Computed values

crystal & symmetry & case & theory & remark & result \\
\hline
Al(111) (clean) & - & gain peak (mostly the symmetric C-H stretch of CH3 bonded to N; the higher in wavenumber of 2 such) in the infrared difference spectrum (after less before, reacting groups only, field normal to the surface, 20 cm-1 line width) of the step Hf(NMe2)4 → Hf(NMe2)3* + NMe2*, slab model with a cell area of 1.1 nm² & r²SCAN+rVV10 & such values missed their lab check in r2SCAN+rVV10; the product may have lower forms & harmonic frequency 2937 cm^-1 \\
InP & F4̄3m & Ga substituting for P at the In core of a 30° Shockley partial, Burgers vector 1/6⟨112⟩, line along ⟨110⟩, glide plane (111), core structure: glide set, with its core atoms paired along the line, one defect per 16.7 Å of line & HSE06 on r²SCAN geometries & the same calculation in r2SCAN missed its lab check in Si & defect–dislocation binding energy at EF = EV + 0.83 eV, positive for attraction 1.37 eV; defect–dislocation binding energy at EF = EV + 1.33 eV, positive for attraction 0.63 eV \\
W(NtBu)2(NMe2)2 adsorbed on hydroxylated β-Ga2O3(010), with 5.8 terminal OH and 5.8 bridging OH per nm² & - & molecular adsorption, coverage 0.49 nm⁻² & HSE06-D3//r²SCAN+rVV10 & not checked against measurements; at best metastable, as a reacted form is lower in r2SCAN+rVV10 & adsorption energy, negative when adsorption is favourable -1.49 eV \\
α-quartz GeO₂ & - & Al_Ge-N_O pair, charge state +1, total spin 1/2, approximate point group C1 & r²SCAN on HSE06 geometries & - & integrated spin density summed over all Al sites 0.00 electrons; integrated spin density summed over all Ge sites 0.01 electrons; integrated spin density summed over all N sites 0.66 electrons; integrated spin density summed over all O sites 0.33 electrons \\
adlayer of Me-amd on Al/Cu-terminated η2-CuAl(001) (axes b < c < a) & - & 1.23 nm² cell, Me-amd: N,N'-dimethylacetamidinate & rev-vdW-DF2 & not checked against measurements; the surface itself rearranges; at best metastable in rev-vdW-DF2; may be far too high, as forms that rebuild the surface were set aside & average formation energy per adsorbate at a coverage of 4.9 nm⁻², relative to gas-phase CH₄, NH₃ and H₂ 3.80 eV \\
Al3Sc & Pm-3m & free-standing 2.53 nm diameter [100] nanowire, 120 atoms per repeat, as Al90Sc30, 300 K, current along the wire & PBEsol on rescaled r²SCAN geometries & not checked against measurements & ballistic conductance 23.3 G₀; ballistic conductance normalised to cross-sectional area 0.362 ×10¹⁵ S/m²; area-normalized ballistic conductance relative to bulk 0.620; bulk-normalized conductivity (CRTA, same τ as bulk) 0.356 \\
Pca2_1 ZrO₂ (011) slab in vacuum (12 cation layers) & - & polar axis [001], positive face: F⁻ added, negative face: O → F, 1 each per 38 Å² & r²SCAN+rVV10 & not checked against measurements; the bare film is only metastable & reaction energy per pair of surface charges added to the bare film, consuming HF and releasing H₂O (negative = favorable) -4.853 eV; change in ionization potential relative to the bare film (from the bulk VBM, averaged over both surfaces) 1.03 eV \\
a shorted capacitor of tetragonal (P4mm) PbTiO3 (001) between Pt(001) electrodes & - & 17 cation planes thick, ending in PbO, fcc Pt strained to fit the film, abrupt single-domain model, with Ba in place of all the outermost cations at its top interface, at the bottom electrode & PBEsol with a finer k-mesh on r²SCAN+rVV10 geometries & the same calculation in r2SCAN+rVV10 missed its lab check; carriers spilled into the film in r2SCAN+rVV10, so barriers and fields reflect a pinned band edge, not the interface; includes any change in the interface's bonding & ΔΦB for electrons (P away from electrode − P toward electrode) 0.22 eV \\
cubic Y₂O₃ & - & Fe_Y center, site 8a, first coordination shell 6 × O, average site–O distance 2.28 Å & DD-RSH-CAM & - & r_min(Fe–O), charge state q = +2 1.93 Å; off-center displacement of Fe (charge state +2) 0.37 Å; r_min(Fe–O), charge state q = +1 1.98 Å; off-center displacement of Fe (charge state +1) 0.17 Å; r_min(Fe–O), charge state q = 0 2.12 Å; off-center displacement of Fe (charge state 0) 0.00 Å \\
α-Al2O3 & R-3c & Mg on Al's site next to Y on Al's site, charge +1, spin 1, about C1 symmetry, nucleus: O with 4 Al at 1.88 to 2.05 Å, 2.44 Å from the atom with the most spin & HSE & - & ¹⁷O A-tensor eigenvalue of smallest magnitude 3.09 MHz; principal component of A(¹⁷O) with the second-largest magnitude 3.18 MHz; principal component of A(¹⁷O) with the largest absolute value -41.4 MHz; A_iso^core(¹⁷O) 12.4 MHz \\
amorphous phase of In-Ga-Zn-O with 2:1:1 cation stoichiometry & - & O atom (bonded to 3 In and 1 Ga; 2.54 Å from the defect) at an O vacancy with one H 2.6 Å away (charge -1; as H on metal; the missing O was bonded to 3 In; the metals nearest to the vacant site are In at 1.7 Å, In at 1.8 Å, In at 2.3 Å, In at 3.1 Å and Ga at 3.4 Å) & LAK on r²SCAN geometries & such values missed their lab check; a learned potential made the glass; it may ionize in a larger cell; metals trap two of the electrons, and in HSE06 such forms are almost never as stable as charge +1 & ¹⁷O C_Q 1.78 MHz \\
N out-diffusion at the Si-terminated C49-TiSi₂(021) surface & - & axes a < c < b, 1.2 N atoms/nm², from its most stable site 2.37 to 4.73 Å deep to that up to 2.37 Å deep & rev-vdW-DF2 & not checked against measurements; the real surface would probably be partly covered by its own adatoms & overall energy barrier without zero-point correction 1.07 eV; ΔZPE‡ -0.03 eV; frequency factor at 300 °C 8.2e+12 s⁻¹ \\